Relaxed structures from a DFT study of the gas-phase oxidative addition Rh(EtCp) + H2S → RhH(EtCp)(SH)

They can include metastable forms and fragments. Learned potentials proposed many of the starting structures.

A free molecule (7 C, 11 H, 1 Rh and 1 S atoms, singlet), relaxed in ωB97X-D3(BJ):
20
pbc="F F F"
Rh 1.426 0.282 0.063
C -1.448 -1.577 -1.297
H -2.042 -2.499 -1.387
H -1.861 -0.846 -2.009
H -0.412 -1.799 -1.598
C -1.489 -1.052 0.136
H -2.53 -0.822 0.426
H -1.137 -1.828 0.834
C -0.668 0.186 0.365
C -0.409 1.241 -0.573
H -0.708 1.258 -1.618
C 0.422 2.189 0.074
H 0.844 3.087 -0.376
C 0.551 1.804 1.472
H 1.133 2.34 2.222
C -0.129 0.6 1.655
H -0.184 0.015 2.573
H 1.898 -0.127 -1.371
S 3.081 -0.998 0.766
H 3.66 -1.453 -0.357

The reactants' complex (7 C, 11 H, 1 Rh and 1 S atoms, triplet), relaxed in ωB97X-D3(BJ):
20
pbc="F F F"
Rh 1.224 -0.497 -0.42
C -2.373 -0.353 -1.047
H -2.54 -1.324 -0.555
H -3.322 -0.048 -1.516
H -1.627 -0.51 -1.844
C -1.884 0.7 -0.053
H -1.757 1.667 -0.568
H -2.659 0.863 0.718
C -0.588 0.348 0.629
C -0.236 -0.922 1.198
H -0.865 -1.812 1.218
C 1.047 -0.789 1.821
H 1.579 -1.57 2.364
C 1.489 0.553 1.64
H 2.429 0.971 1.998
C 0.484 1.251 0.906
H 0.516 2.299 0.609
S 2.892 0.131 -1.911
H 3.746 -0.906 -2.018
H 2.448 -0.052 -3.171

An intermediate (7 C, 11 H, 1 Rh and 1 S atoms, triplet), relaxed in ωB97X-D3(BJ):
20
pbc="F F F"
Rh 0.756 0.861 -0.995
C -1.036 -2.26 -0.105
H -0.242 -2.638 0.558
H -1.797 -3.051 -0.198
H -0.588 -2.091 -1.098
C -1.648 -0.969 0.435
H -2.459 -0.633 -0.231
H -2.119 -1.167 1.415
C -0.665 0.161 0.596
C 0.649 0.083 1.161
H 1.14 -0.827 1.506
C 1.196 1.398 1.223
H 2.182 1.665 1.605
C 0.229 2.303 0.701
H 0.342 3.384 0.618
C -0.919 1.544 0.312
H -1.853 1.945 -0.083
S 2.649 0.614 -2.411
H 2.065 -0.344 -1.512
H 2.116 0.024 -3.497
